Computed values

1. GaZr$_4$Ge$_7$ in C2, lead at the gallium position (Pb$_{\mathrm{Ga}}$), site fraction 1/4: r2SCAN meta-GGA substitution energy 1.12 eV